Computed values

compound	symmetry	system	method	result
ordered PbHf₀.₅Ti₀.₅O₃	P4/mmm	started as Pmmm	PBEsol0	calculated band gap 3.50 eV
AuPdSn2	P-3m1	-	DFT-LDA	formation energy -0.40 eV/atom